{"formula": "Ag3RbSe2", "sg": "C2/m", "case": "neutral Se interstitial, 36-atom cell", "xc": "DFT-r2SCAN", "displacement d_max of the most displaced host atom [Å]": 1.741}
{"formula": "SnTl2F2Br3Cl", "sg": "Cm", "xc": "DFT-HSE06", "remark": "doubtful: it includes the strain energy of another functional's geometry", "alloy formation enthalpy from the C2/m parent compounds Tl2SnF2Cl4 and Tl2SnF2Br4 [meV per atom]": -0.080}
{"formula": "Si4Ge3Sn", "sg": "C2", "case": "C replacing Sn, 1 in 6", "xc": "DFT-HSE06", "theoretical largest spacing between adjacent energy levels near the Fermi level [eV]": 0.791, "theoretical E_LUMO − E_HOMO [eV]": 0.791}
{"formula": "AgIrMoW", "sg": "Pmma", "case": "(100) slab, 8.9 Å film", "xc": "DFT-HSE06", "remark": "doubtful: it includes the strain energy of another functional's geometry", "specific surface energy [J/m²]": 2.21}